When a free-standing (1̄11) slab of monoclinic (P21/c) Hf₀.₅Zr₀.₅O₂ with 6 cation layers (Hf and Zr in alternate planes, with 2 H2O taken up on each face, doped with 1 Sr for Hf and 1 O vacancy per 44 Å² cell, dopants in the second cation layer at the face with the higher vacuum level before doping) is calculated with r2SCAN+rVV10 (remark: not checked against measurements; sensitive to the arrangement of H), the doping-induced change in the vacuum-level step (face with the higher undoped vacuum level minus face with the lower) is -0.64 eV.
We ran LDA on r2SCAN+rVV10 geometries on a slab model of the tetragonal Hf₀.₅Zr₀.₅O₂ (101) surface (P42/nmc, free-standing, 6 cation layers) (indexed on a 3.6 × 3.6 × 5.2 Å cell, Hf and Zr in alternate planes, with 2 H2O taken up on each face, doped with 1 La for Hf and 1 interstitial H per 45 Å² cell, dopants in the second cation layer at the face with the higher vacuum level before doping) (remark: not checked against measurements; sensitive to the arrangement of H) and found that its doping-induced change in the vacuum-level step (face with the higher undoped vacuum level minus face with the lower) is -0.29 eV.
When a free-standing (111) slab of polar orthorhombic (Pca21) ZrO₂ with 6 cation layers (polar axis c, with 1 × (OH⁻ added on the positive face and H⁺ added on the negative face), doped with 1 Ge for Zr per 46 Å² cell, dopants in the outermost cation layer at the polarization's positive face) is calculated with PBEsol on r2SCAN+rVV10 geometries (remark: not checked against measurements; sensitive to the arrangement of H), the change in E_vac(positive polar face) − E_vac(negative polar face) due to doping is -0.26 eV.
When a slab model of the tetragonal HfO₂ (101) surface (P42/nmc, free-standing, 6 cation layers) (indexed on a 3.6 × 3.6 × 5.2 Å cell, with 2 H2O taken up on each face, doped with 2 Y for Hf and 1 O vacancy per 45 Å² cell, dopants in the outermost cation layer at the face with the lower vacuum level before doping) is calculated with r2SCAN+rVV10 (remark: not checked against measurements; includes the doped film's leaving its phase; sensitive to the arrangement of H), the doping-induced change in the vacuum-level step (face with the higher undoped vacuum level minus face with the lower) is 3.15 eV.
We ran r2SCAN on r2SCAN+rVV10 geometries on a free-standing (111) slab of polar orthorhombic (Pca21) Hf₀.₅Zr₀.₅O₂ with 6 cation layers (polar axis c, Hf and Zr in alternate planes, with 1 × (OH⁻ added on the positive face and H⁺ added on the negative face), doped with 1 Ti for Hf per 45 Å² cell, dopants in the middle layers) (remark: not checked against measurements; sensitive to the arrangement of H; its sign can depend on which middle layer the dopants took) and found that its change in E_vac(positive polar face) − E_vac(negative polar face) due to doping is -0.06 eV.
We ran LDA on r2SCAN+rVV10 geometries on a slab model of the tetragonal ZrO₂ (101) surface (P42/nmc, free-standing, 6 cation layers) (indexed on a 3.6 × 3.6 × 5.2 Å cell, with 2 H2O taken up on each face, doped with 1 La for Zr and 1 interstitial H per 45 Å² cell, dopants in the second cation layer) (remark: not checked against measurements; sensitive to the arrangement of H) and found that its change in vacuum-level offset upon doping (face nearer the dopants minus far face) is 0.07 eV.
When a free-standing (010) slab of polar orthorhombic (Pca21) HfO₂ with 6 cation layers (c-polar, 2×1 surface cell (53 Å²), clean faces, 2 Gd_Hf + 1 V_O, in the middle of the film) is calculated with r2SCAN on r2SCAN+rVV10 geometries (remark: not checked against measurements; includes the doped film's leaving its phase; its sign can depend on which middle layer the dopants took), the doping-induced change in the vacuum-level step (face with the higher undoped vacuum level minus face with the lower) is -0.36 eV.
We ran r2SCAN+rVV10 on a free-standing (111) slab of polar orthorhombic (Pca21) ZrO₂ with 6 cation layers (polar axis c, with 1 × (OH⁻ added on the positive face and H⁺ added on the negative face), doped with 1 Al for Zr and 1 interstitial H per 46 Å² cell, dopants in the outermost cation layer at the polarization's negative face) (remark: not checked against measurements; includes a lasting rearrangement of the host; sensitive to the arrangement of H) and found that its change in E_vac(positive polar face) − E_vac(negative polar face) due to doping is -0.72 eV.
When a free-standing (010) slab of polar orthorhombic (Pca21) HfO₂ with 6 cation layers (polar axis c, 2×1 cell, bare, doped with 1 Al for Hf and 1 interstitial H per 53 Å² cell, dopants in the middle layers) is calculated with LDA on r2SCAN+rVV10 geometries (remark: not checked against measurements; its sign can depend on which middle layer the dopants took), the doping-induced change in the vacuum-level step (face with the higher undoped vacuum level minus face with the lower) is -0.48 eV.